Calculated properties

Formula; Symmetry; Functional; Formation energy [eV per atom]
AuAlO2; R-3m; r2SCAN; -2.08
SrAlBS4; P4/nbm; PBE; -1.12
PbMgZrF8; C2/c; r2SCAN; -3.58
MgRhSb; F-43m; r2SCAN; -0.57
PtTi2Te4; C2/m; r2SCAN+rVV10; -0.67
RbPt; P63/mmc; PBE; 0.01
LiYCu2P2; P-3m1; r2SCAN; -0.91
Cd2I3; P-3m1; r2SCAN+rVV10; -0.62
CuAlSiTe4; I-4; r2SCAN+rVV10; -0.26
TiCuAl4; P4/nmm; r2SCAN; -0.37
Mn2SbO6; Cm; r2SCAN+U; -1.77
Sc; Fm-3m; PBE; 0.05
YAlF6; R-3; r2SCAN+rVV10; -4.16
Na3H(OH)2; C2/m; r2SCAN; -1.13
Na3LuBr6; C2; r2SCAN+rVV10; -1.90
Zn3S2F2; I-4m2; PBE; -1.43
NaGdS2; R-3m; PBEsol; -1.87
Sc4Ni2ZnSn; I4/mcm; r2SCAN; -0.51
ScCu4Al6Si2H; Imm2; r2SCAN; -0.10
Na2NiO2; Cmc21; r2SCAN; -1.39
CaLuPd2; Fm-3m; r2SCAN; -0.78
Ba4Ge4H; P21/m; r2SCAN+rVV10; -0.70
ScInF6; R-3; r2SCAN; -3.53
RaNpN2; R-3m; r2SCAN; -1.08